Computed values

* borosilicate glass with four B to 15 Si (modelled as Si30B8O72), reaction Si-O + NH3 → Si-NH2 + H-O of one molecule with one Si-O bond, at one 1.62 Å bond picked for a low transition state, with the attacked Si bonded to 4 O, and the leaving O to 1 B and 1 Si at an angle of 126° to the bond: transition-state theory on r2SCAN+rVV10 (remark: not checked against measurements; the glass is a bond-switching model; the highest of 2 saddles; rough, as the saddle's unstable mode wasn't resolved; a higher saddle may lie on the way; no tunnelling or back reaction) log10 prefactor (s⁻¹, incl. ZPE term, 900 °C) 11.2
* a-C:H with a hydrogen content of 36 at.% (simulation cell C₉₆H₅₄), reaction C=C + NH3 → C(NH2)-CH of one molecule with one C=C bond, at one 1.34 Å bond picked as typical, with the attacked C bonded to 1 H and 2 C, and the double bond's other C to 3 C at angles of 117° and 126° to the bond: transition-state theory on r2SCAN+rVV10 (remark: not checked against measurements; the glass is a bond-switching model; no tunnelling or back reaction) log10 prefactor (s⁻¹, incl. ZPE term, 25 °C) 14.0, log₁₀ k (k in s⁻¹, from the reactant complex, 400 °C) -6.6, lg r at 400 °C (reaction frequency r per bond in s⁻¹, gas uptake equilibrated at 1 bar) -19.6, log10 prefactor (s⁻¹, incl. ZPE term, 400 °C) 13.0, log₁₀ k (k in s⁻¹, from the reactant complex, 900 °C) 1.4, lg r at 900 °C (reaction frequency r per bond in s⁻¹, gas uptake equilibrated at 1 bar) -9.1
* Si-rich a-SiN:H with 13 at.% H (Si₅₂N₅₆H₁₆ model), reaction Si-Si + NH3 → Si-NH2 + H-Si of one molecule with one Si-Si bond, at one 2.37 Å bond picked as typical, with the attacked Si bonded to 2 N and 2 Si, and the leaving Si to 1 H, 2 N and 1 Si at angles of 100°, 114° and 119° to the bond: transition-state theory on r2SCAN+rVV10 (remark: not checked against measurements; the glass is a bond-switching model; other bonds change too; the highest of 2 saddles; a higher saddle may lie on the way; no tunnelling or back reaction) log10 prefactor (s⁻¹, incl. ZPE term, 25 °C) 12.2, log₁₀ k (k in s⁻¹, from the reactant complex, 400 °C) -14.3, lg r at 400 °C (reaction frequency r per bond in s⁻¹, gas uptake equilibrated at 1 bar) -16.7, log10 prefactor (s⁻¹, incl. ZPE term, 400 °C) 11.1, log₁₀ k (k in s⁻¹, from the reactant complex, 900 °C) -3.9, lg r at 900 °C (reaction frequency r per bond in s⁻¹, gas uptake equilibrated at 1 bar) -7.7
* a-TeO₂, reaction Te-O + H2O → Te-OH + H-O of one molecule with one Te-O bond, representative scissile bond of 2.13 Å, attacked Te center 4-fold coordinated by O, departing O 2-fold by Te with a bond angle of 132°: transition-state theory on r2SCAN+rVV10 (remark: not checked against measurements; a learned potential made the glass; other bonds change too; no tunnelling or back reaction) log10 prefactor (s⁻¹, incl. ZPE term, 25 °C) 14.2, log₁₀ k (k in s⁻¹, from the reactant complex, 400 °C) 4.1, lg r at 400 °C (reaction frequency r per bond in s⁻¹, gas uptake equilibrated at 1 bar) -3.2, log10 prefactor (s⁻¹, incl. ZPE term, 400 °C) 13.6, log₁₀ k (k in s⁻¹, from the reactant complex, 900 °C) 8.0, lg r at 900 °C (reaction frequency r per bond in s⁻¹, gas uptake equilibrated at 1 bar) 0.2
* hydrogenated amorphous silicon carbide (a-SiC:H, 42 at.% H, Si₄₀C₄₄H₆₀ cell), reaction Si-H + HBr → Si-Br + H2 of one molecule with one Si-H bond, one representative 1.48 Å bond, attacked Si coordinated by 1 H and 3 C, leaving H by 1 Si: transition-state theory on r2SCAN+rVV10 (remark: not checked against measurements; the glass is a bond-switching model; no tunnelling or back reaction) log10 prefactor (s⁻¹, incl. ZPE term, 25 °C) 12.3, log₁₀ k (k in s⁻¹, from the reactant complex, 400 °C) 3.7, lg r at 400 °C (reaction frequency r per bond in s⁻¹, gas uptake equilibrated at 1 bar) -8.3, log10 prefactor (s⁻¹, incl. ZPE term, 400 °C) 12.6, log₁₀ k (k in s⁻¹, from the reactant complex, 900 °C) 7.6, lg r at 900 °C (reaction frequency r per bond in s⁻¹, gas uptake equilibrated at 1 bar) -2.4
* a-TiSi₂O₆, reaction Si-O + H2O → Si-OH + H-O of one molecule with one Si-O bond, at one 1.66 Å bond chosen for a low-energy saddle point, where the Si under attack has 4 O neighbours and the leaving O has 1 Si and 1 Ti, its other bond lying at 142° to this one: transition-state theory on r2SCAN+rVV10 (remark: not checked against measurements; a learned potential made the glass; other bonds change too; rough, as the saddle's unstable mode wasn't resolved; no tunnelling or back reaction) log10 prefactor (s⁻¹, incl. ZPE term, 25 °C) 13.6, log10 prefactor (s⁻¹, incl. ZPE term, 400 °C) 13.2, log10 prefactor (s⁻¹, incl. ZPE term, 900 °C) 13.0